Simulation summary

low-density amorphous InGaZnO₄ (4.75 g/cm³), O atom (bonded to 2 Ga and 1 Zn; 3.35 Å from the defect) at an O vacancy (charge +2; the missing O was bonded to 2 In and 2 Zn; nearest metals Zn at 1.9 Å, Zn at 2.3 Å, In at 2.3 Å, In at 3.0 Å and Zn at 3.3 Å)
functional: HSE06 on r2SCAN geometries
remark: such values missed their lab check; a learned potential made the glass; the structure isn't a minimum in HSE06; includes a lasting rearrangement of the glass
¹⁷O NMR quadrupolar coupling parameter C_Q: 4.01 MHz